* Ba(OH)F·2H2O in P4/nmm: r²SCAN+rVV10 enthalpy of formation -1.8 eV per atom
* trigonal iridium ditelluride: r²SCAN+rVV10 enthalpy of formation -0.3 eV per atom
* PtIrNiFe2 in Cm: r2SCAN enthalpy of formation -0.1 eV per atom
* ReN2Cl4 in I4/m: r²SCAN+rVV10 enthalpy of formation -0.6 eV per atom
* Fe12As5 in R32: PBE enthalpy of formation -0.1 eV per atom
* Ta3Ti3Se8 in P-6: r²SCAN+rVV10 enthalpy of formation -1.1 eV per atom
* Hg2AgCsI6 in P1, non-spin-polarized: r²SCAN+rVV10 enthalpy of formation -0.6 eV per atom
* Ga3MnMg2 in Cmcm: r2SCAN enthalpy of formation -0.2 eV per atom
* Sr2ZrTiO6 in I4/m: r²SCANh enthalpy of formation -3.5 eV per atom
* SrNiF6 in R-3m: r²SCAN+rVV10 enthalpy of formation -2.8 eV per atom
* Tl2MnPdCl6 in P4/mbm: r²SCAN+U enthalpy of formation -1.2 eV per atom
* NbFeBr6 in P1: r²SCAN+U enthalpy of formation -1.0 eV per atom
* LuCsI4 in I-4: r²SCAN+rVV10 enthalpy of formation -1.5 eV per atom
* SnNaRb2F6 in Fm-3m: r2SCAN enthalpy of formation -2.8 eV per atom
* Cs2Al4O7 in C2: r2SCAN enthalpy of formation -2.9 eV per atom
* Y2RuZn3 in Cmcm: r2SCAN enthalpy of formation -0.4 eV per atom
* SnLiCsF6 in F-43m: r²SCAN+rVV10 enthalpy of formation -2.9 eV per atom
* Sn4Rh in P4/mmm: r2SCAN enthalpy of formation -0.2 eV per atom
* copper(II) nitrate in P2_1/c: r²SCAN+rVV10 enthalpy of formation -0.4 eV per atom [experiment: Cu(NO3)2 (phase not stated): formation enthalpy -302.98 kJ/mol (298 K)]
* brucite magnesium hydroxide: HSE06+D3 enthalpy of formation -1.8 eV per atom [experiment: formation enthalpy -924.7 kJ/mol (trigonal, 298 K)]
* InAuTh in P6_3mc: PBE enthalpy of formation -0.6 eV per atom
* SiNH in Iba2: r2SCAN enthalpy of formation -0.7 eV per atom
* LuCoAl2 in Cmcm: r2SCAN enthalpy of formation -0.5 eV per atom
* Ti3Mn3MgCuO12 in P1: r2SCAN enthalpy of formation -2.6 eV per atom
* V3Cr2IrSi2 in Pmm2, no spin: r2SCAN enthalpy of formation -0.5 eV per atom
* Hf2KO3N in Cmcm: PBE enthalpy of formation -2.6 eV per atom
* AgTi2C in P6_3/mmc: r2SCAN enthalpy of formation -0.5 eV per atom
* Al2Fe2Sr4O11 in Cmmm: r²SCAN+U enthalpy of formation -2.7 eV per atom
* Na2HF4 in P2/m: r²SCAN+rVV10 enthalpy of formation -2.2 eV per atom
* Li2GeIrO6 in R3: r2SCAN enthalpy of formation -1.5 eV per atom
* Ir3LaSi2 in P6/mmm: r2SCAN enthalpy of formation -1.0 eV per atom
* Mg4Au in P213: r2SCAN enthalpy of formation -0.3 eV per atom